{"compound": "c-BN", "system": "B_i, charge +2, spin 1/2, about C3v symmetry, nucleus: B with 4 N at 1.53 to 1.60 Å, 2.33 Å from the atom with the most spin, mean of 3 alike", "method": "r2SCAN on HSE06 geometries", "remark": "this charge is never the stable one", "boron-11 quadrupole coupling constant (QCC) [MHz]": 1.00, "net spin within the atom's Voronoi cell [electrons]": 0.023}